First-principles data

Within r²SCAN, Y3As2Bi [P-3m1] (P-3m1 order with 17% unlike pairs) is found to have a volume of 26.8 Å³/atom.

Within r²SCAN, RbMg4PAs2 [P4/mmm] (on the lattice of CsMg4PAs2) is found to have a polycrystalline shear modulus in the Voigt-Reuss-Hill approximation of 14.70 GPa, a Young's modulus (Voigt–Reuss–Hill average) of 37.12 GPa, an elastic stiffness coefficient c11 of 85.06 GPa, an elastic stiffness coefficient c12 of 11.67 GPa and an elastic stiffness coefficient c13 of 5.14 GPa.

Within GGA-PBEsol, Y2Ga4ScAlN8 [Amm2] is found to have an absorption edge at α = 10 μm⁻¹ of 3.146 eV, a reflectivity R(λ = 589 nm) of 24.19 %, an optical constant n at 589 nm of 2.934, an extinction coefficient k at 589 nm of 0.061, an optical constant n at 193 nm of 2.033 and an extinction coefficient k at 193 nm of 1.992.

Within r²SCAN, MgBeSe2 [I-42d] is found to have a formation enthalpy of -1.16 eV per atom.

Within HSE06, AgZnIn2 [R-3m] (+1.2% biaxial strain in the (0001) plane) is found to have a volume of 21.3 Å³/atom.

RbTaCl₆ [C2/m] was studied in vdW-DF-C09, where its volume equals 27.3 Å³/atom.

Within r²SCAN+D3(BJ), SrMn₂O₈ [P-3m1] (remark: doubtful) is found to have a hole effective mass mh* harmonically averaged over directions of 2.807 mₑ.

Within HSE06+D3, O₂BrF [Cc] (at a pressure of 2 GPa) is found to have a longest center-to-vertex distance in the Br coordination polyhedron of 1.597 Å and a volumetric strain of -12.44 %.

Within SCAN0, AgAlGeS₄ [I-4] (-1% [001] uniaxial strain) is found to have an absorption edge at α = 10 μm⁻¹ of 4.440 eV, a reflectivity R(λ = 589 nm) of 16.64 %, an optical constant n at 589 nm of 2.378, an extinction coefficient k at 589 nm of 0.000, an optical constant n at 193 nm of 3.013 and an extinction coefficient k at 193 nm of 1.278.

Within LDA, SrCrF6 [Fm-3m] (remark: doubtful: it includes the strain energy of another functional's geometry) is found to have a formation enthalpy of -3.19 eV per atom.

Hg₂Zn₅S₅Se₂ [R3m] (biaxially strained by +1.6% in the (0001) plane, cell otherwise fixed) was studied in r²SCAN, where its hole effective mass mh* harmonically averaged over directions equals 0.383 mₑ, its total energy per atom referenced to zero strain equals 4.995 meV/atom and its avg. in-plane stress (+ = tension) equals 2.294 GPa.

Within r²SCAN, Ag₂TaPO₆ [C2/m] is found to have a formation enthalpy of -2.03 eV per atom.

Within MACE-MPA-0 (machine-learned potential), FeZn₆Ga₆ [C2/m] (remark: doubtful: it relaxed to a cell whose proportions differ from the given one's by over 8%) is found to have a frequency of the lowest Γ-point optical mode (negative values denote imaginary frequencies) of 28.04 cm⁻¹.

VPt₃Se₄Te₄ [P3m1] (AFM, alternating (10-10) planes) was studied in rVV10, where its average DOS within approximately ±0.4 eV of the Fermi level equals 0.495 states/eV per atom, its largest atomic spin magnetic moment equals 1.532 Bohr magnetons and its energy relative to the solution obtained from ferromagnetic initial spins equals 17.15 meV per V atom.

Ni₅Co₂Sn [I4/mmm] was studied in SCAN+rVV10 (remark: doubtful: the run may have ended in a false, metastable or unconverged electronic or spin state), where its net spin moment equals 0.77 Bohr magnetons per atom.

Within PET-OMAD-S (machine-learned potential), Nb₂Ag [Fmmm] (remark: without LO-TO splitting) is found to have a maximum zone-center phonon frequency (no LO-TO splitting) of 202 cm⁻¹.

AlGa [Cmcm] was studied in WC, where its formation enthalpy equals 0.12 eV per atom.

Al2SeSCl2 [Pm] (+1.2% uniaxial strain along [010]) was studied in rev-vdW-DF2, where its computed band-gap energy equals 3.36 eV.

CsCrSe₂ [R-3m] was studied in PET-OMat-S (machine-learned potential), where its formation enthalpy equals -0.77 eV per atom.

Within r²SCAN, LaFeCo [Imma] is found to have a D_calc of 8.137 g/cm3, an avg. NN distance rNN of 2.723 Å, a lattice parameter b of 5.601 Å and a mean bond length between the La site and its 16 nearest neighbours of 3.129 Å.

TaTi3V6W2 [R-3m] (R-3m order with 50% unlike pairs) was studied in GGA-PBEsol, where its bulk modulus K equals 191 GPa.

CrIr3Ru2 [Amm2] (-0.5% uniaxial strain along [010]) was studied in GGA-PBEsol, where its volume equals 13.3 Å³/atom.

In2Al3AsSb4 [Cm] was studied in HSE06, where its computed lowest direct band-gap energy E_dir equals 1.206 eV.

MgZn₃Te₄ [P-43m] was studied in r²SCAN, where its bulk modulus K equals 46 GPa.